crystal	symmetry	system	functional	result
Ga$_2$CuRh$_2$MnTi$_2$	P-4m2, tetragonal	neutral manganese on the rhodium site (8-fold site), supercell of 32 atoms	PBEsol	N(E) within ~0.4 eV of E$_F$ 0.490 states/eV per atom
TlAgS$_2$	C2/m, monoclinic	-	PBEsol+D3(BJ)	N(E) within ~0.4 eV of E$_F$ 0.461 states/eV per atom
YAsO	Cm, monoclinic	chlorine-on-oxygen substitution, 1-in-10 replacement	rev-vdW-DF2	N(E) within ~0.4 eV of E$_F$ 0.160 states/eV per atom
GaPd	P2$_1$3, cubic	-	HSE06	N(E) within ~0.4 eV of E$_F$ 0.242 states/eV per atom
A15 Nb3Al	Pm-3n	-	rVV10	N(E) within ~0.4 eV of E$_F$ 1.300 states/eV per atom
Mo$_2$NbTaC$_2$	P3m1, trigonal	-	r²SCAN+D3(BJ)	N(E) within ~0.4 eV of E$_F$ 0.366 states/eV per atom
Pt$_2$YCa	P4/mmm, tetragonal	neutral platinum on the yttrium site, supercell of 32 atoms	BEEF-vdW	N(E) within ~0.4 eV of E$_F$ 0.391 states/eV per atom
HfNbCS	P-6m2	-	rev-vdW-DF2	N(E) within ~0.4 eV of E$_F$ 0.345 states/eV per atom
MoVNb$_2$	Fm-3m, cubic	neutral molybdenum on the vanadium site, supercell of 32 atoms	HSEsol	N(E) within ~0.4 eV of E$_F$ 0.959 states/eV per atom
Pt$_{13}$Co$_3$	Amm2, orthorhombic	-	TM	N(E) within ~0.4 eV of E$_F$ 1.237 states/eV per atom; spin polarization near the Fermi level -27.24 %; largest on-site spin moment 2.171 μB
Co$_3$ZrSc$_2$	P4/mmm, tetragonal	-	r²SCAN-L	N(E) within ~0.4 eV of E$_F$ 0.452 states/eV per atom; spin polarization near the Fermi level 40.06 %; largest on-site spin moment 0.986 μB
Ru3CoNi2Al6	Amm2	neutral Ru vacancy (next to 8 Al, 1 Ni and 5 Ru), 24-atom cell	PBEsol	N(E) within ~0.4 eV of E$_F$ 0.390 states/eV per atom